Formula	Space group	System	Method	Remark	Reciprocal of the direction-averaged inverse hole effective mass [mₑ]
Tl2O2ClBr	Pmm2	sheet, 3 layers	MS1	doubtful	1.912